| compound | system | method | degree of spin polarisation around EF [%] | largest atomic spin magnetic moment [μB] |
|---|---|---|---|---|
| SnVS₄ | atomically thin sheet | PBEsol | 49.38 | 0.759 |